Computed values

crystal  symmetry  system  functional  result
NaMgBO3  C2/c  -  PBEsol  formation energy -2.45 eV per atom
TaNbC  #156  biaxial ε∥ = +4.5%, (10-10) plane  PET-OMat-S (machine-learned potential)  energy relative to the unstrained cell 68.84 meV/atom; mean in-plane stress, positive in tension 17.16 GPa